DFT results

At the MACE-MPA-0 (machine-learned potential) level, WVO$_{4}$ [P$\bar{4}$2$_{1}$m] (remark: doubtful: it relaxed to a cell whose proportions differ from the given one's by over 8%) shows a lowest zone-centre optic mode frequency (negative when imaginary) of 129.5 cm-1. At the r²SCAN level, a neutral Ir vacancy in IrCu2Al4 [Cmmm] (28-atom cell) shows a N(E) within ~0.4 eV of E$_{F}$ of 0.223 states/eV per atom. According to GGA-PBEsol, a S substitutional on O ($\mathrm{S_{O}}$) in cubic rhenium trioxide (1/24 substitution) (remark: doubtful) has a substitution energy E$_{sub}$ of 3.8 eV. According to WC, a (010) slab of lanthanum diantimonide [P2$_{1}$/c] (d$_{slab}$ = 14.5 Å) (remark: doubtful: it includes the strain energy of another functional's geometry) has a γ$_{surf}$ of 0.8 J m-2. At the optB88-vdW level, a neutral Ga monovacancy ($\mathrm{V_{Ga}}$) (site 2 of 2) in InGa$_{4}$AlSb$_{6}$ [Cm] (36-atom cell, chemical potentials of the pure elements) (remark: doubtful: it includes the strain energy of another functional's geometry) shows an E$_{form}$ of 1.2 eV. At the HSE level, the (010) surface of Pb5HgTe6 [C2/m] (13.5 Å film) shows an ionization potential of 4.9 eV. According to WC, Mg$_{3}$SnSTe$_{3}$ [Cm] has an E$_{form}$ of -0.8 eV per atom. According to GGA-PBEsol, Ag$_{3}$SnSe$_{3}$ [R$\bar{3}$] has a N(E) within ~0.4 eV of E$_{F}$ of 0.313 states/eV per atom.